{"formula": "C6H22Br4N2Sn", "sg": "P-1", "case": "at a pressure of 2 GPa", "xc": "RS-DDH", "calculated lowest direct bandgap [eV]": 6.555}
{"formula": "BaSrW2O8", "sg": "I-4", "xc": "LC-ωPBE", "calculated lowest direct bandgap [eV]": 11.83}
{"formula": "ordered BBr1.5I1.5", "sg": "Pm", "case": "at a pressure of 8 GPa", "xc": "rev-vdW-DF2", "calculated lowest direct bandgap [eV]": 1.950}
{"formula": "Cu2ZnSnS4", "sg": "Pmn21", "xc": "HSE06", "calculated lowest direct bandgap [eV]": 1.405}
{"formula": "Zr4Te3SeH4I4", "sg": "R3m", "xc": "HSE06", "calculated lowest direct bandgap [eV]": 2.397}
{"formula": "ordered PbS0.75Te0.25", "sg": "C2/m", "case": "uniaxial strain ε = +1.5% along [100]", "xc": "HSE06", "calculated lowest direct bandgap [eV]": 1.008, "strain energy per atom [meV atom⁻¹]": 0.990, "σ (uniaxial, tension positive) [GPa]": 0.777}
{"formula": "MgTaVO6", "sg": "Cm", "xc": "B3PW91", "calculated lowest direct bandgap [eV]": 4.324}
{"formula": "TlVF8", "sg": "Amm2", "case": "lattice parameters set to TlNbF8 values", "xc": "WC", "calculated lowest direct bandgap [eV]": 1.657}
{"formula": "CClN", "sg": "I4mm", "xc": "PBEsol+D3+SOC", "calculated lowest direct bandgap [eV]": 5.705}
{"formula": "Ca2PbCl6", "sg": "P-31m", "case": "(0001) biaxial strain, ε = -1.5%", "xc": "HSE06+D3", "calculated lowest direct bandgap [eV]": 5.147, "strain energy per atom [meV atom⁻¹]": 2.452, "average in-plane normal stress (+ tensile, − compressive) [GPa]": -0.800}
{"formula": "MgZn5SeTe5", "sg": "P3m1", "xc": "HSE06", "calculated lowest direct bandgap [eV]": 2.255, "hole effective mass (harmonic mean over directions) [m_e]": 0.301}
{"formula": "GeSiO3", "sg": "Pm-3m", "case": "on the lattice of GeTiO3", "xc": "GW (G₀W₀@PBE)", "calculated lowest direct bandgap [eV]": 3.128, "median energy of optical excitations [eV]": 6.184}
{"formula": "Cs4NiPtSe4", "sg": "Cm", "xc": "GW (G₀W₀@r2SCAN)", "calculated lowest direct bandgap [eV]": 1.885}
{"formula": "MgHg2ZnTe4", "sg": "Pmm2", "case": "-1% uniaxial strain along [001]", "xc": "r2SCAN", "calculated lowest direct bandgap [eV]": 0.750}
{"formula": "CaMgP2Te3Se3", "sg": "P1", "xc": "r2SCAN+D3(BJ)", "calculated lowest direct bandgap [eV]": 1.753}
{"formula": "Ba3SrZn3H14", "sg": "P31m", "xc": "PBEsol+D3", "calculated lowest direct bandgap [eV]": 1.664}
{"formula": "Cs2HfF4Br2", "sg": "C2/m", "case": "+1% biaxial strain in the (001) plane", "xc": "HSE06", "calculated lowest direct bandgap [eV]": 6.314}
{"formula": "orthorhombic-I HfO2", "sg": "Pbca", "case": "+3% shear strain between [001] and [010]", "xc": "HSE06", "calculated lowest direct bandgap [eV]": 6.158, "experimental value": "unstrained HfO2 (phase not stated): smallest direct gap 5.9 eV"}
{"formula": "BaPd2S4", "sg": "P21/m", "case": "biaxially strained by +1.6% in the (001) plane, cell otherwise fixed", "xc": "GW (G₀W₀@PBE)", "calculated lowest direct bandgap [eV]": 1.772}
{"formula": "magnesium orthostannate", "sg": "C2/m", "case": "uniaxial strain ε = -0.75% along [100]", "xc": "RS-DDH", "calculated lowest direct bandgap [eV]": 5.478}
{"formula": "C6H11NO5", "sg": "P1", "case": "uniaxial strain ε = +1.5% along [010]", "xc": "DD-r2SCANH", "calculated lowest direct bandgap [eV]": 9.376}
{"formula": "InBN2", "sg": "P3m1", "xc": "evGW0@r2SCAN", "calculated lowest direct bandgap [eV]": 1.868}
{"formula": "MgSbTe2I", "sg": "C2/m", "xc": "TASK", "calculated lowest direct bandgap [eV]": 1.971}
{"formula": "C10H9NO2", "sg": "P21", "case": "at a pressure of 2 GPa", "xc": "LDA", "calculated lowest direct bandgap [eV]": 2.751}
{"formula": "Na3VSSe3", "sg": "R3m", "case": "lattice parameters set to Ag3VSSe3 values", "xc": "HSE06", "calculated lowest direct bandgap [eV]": 2.778}
{"formula": "magnesium methanide", "sg": "Fm-3m", "case": "biaxially strained by -2.25% in the (001) plane, cell otherwise fixed", "xc": "DD-r2SCANH", "calculated lowest direct bandgap [eV]": 2.895}
{"formula": "MgLu2SiSe6", "sg": "R-3", "xc": "HSE06", "calculated lowest direct bandgap [eV]": 1.404}
{"formula": "Mg2Al2Se5", "sg": "P-3m1", "case": "at 2 GPa", "xc": "DD-RSH-CAM", "calculated lowest direct bandgap [eV]": 2.696}
{"formula": "InGa6As6Sb", "sg": "R3m", "case": "at a pressure of 8 GPa", "xc": "PBEsol", "remark": "doubtful: the gap is so narrow that the bands may be crossed or inverted", "calculated lowest direct bandgap [eV]": 0.037}
{"formula": "C12H16CdN2O8", "sg": "C2/m", "case": "at 1.5 GPa", "xc": "rVV10", "calculated lowest direct bandgap [eV]": 3.266}
{"formula": "tungsten(IV) sulfide", "sg": "P-6m2", "case": "at a pressure of 1 GPa", "xc": "HSE06+D3", "calculated lowest direct bandgap [eV]": 2.386, "experimental value": "WS2 (phase not stated) at ambient pressure: smallest direct gap 1.93 eV (single crystal, 5 K, exciton transition at K point, optical absorption)"}
{"formula": "Ga5NP4", "sg": "Imm2", "xc": "revTPSS", "calculated lowest direct bandgap [eV]": 0.358}